| formula | space group | system | functional | result |
|---|---|---|---|---|
| diamond cubic Si | Fd-3m | Ge on Si's site next to interstitial Si, charge +2, C2v symmetry, atom: the defect's Si, with 9 Si and 1 Ge as neighbours | r2SCAN meta-GGA | on-site IFC along the stiffest principal axis (rest of the lattice fixed) 6.07 eV/Å²; on-site IFC (intermediate axis, other atoms fixed) 5.95 eV/Å²; smallest eigenvalue of the on-site force-constant matrix with all other atoms held fixed 5.92 eV/Å² |
| 4H-SiC | P63mc | interstitial H next to interstitial N, 4H polytype, charge 0, Cs symmetry, atom: the defect's H, with 1 C as neighbours | r2SCAN meta-GGA | on-site IFC along the stiffest principal axis (rest of the lattice fixed) 30.5 eV/Å²; on-site IFC (intermediate axis, other atoms fixed) 7.96 eV/Å²; smallest eigenvalue of the on-site force-constant matrix with all other atoms held fixed 4.32 eV/Å²; harmonic zero-point energy difference (H minus D) 96 meV |
| monoclinic HfO2 | P21/c | complex formed by a silicon dopant on a hafnium site and a silicon dopant on a hafnium site, charge 0, C1 symmetry, atom: the defect's Si with the shorter distance to its nearest O, with 4 O as neighbours | r2SCAN meta-GGA | on-site IFC along the stiffest principal axis (rest of the lattice fixed) 40.6 eV/Å²; on-site IFC (intermediate axis, other atoms fixed) 39.0 eV/Å²; smallest eigenvalue of the on-site force-constant matrix with all other atoms held fixed 26.6 eV/Å² |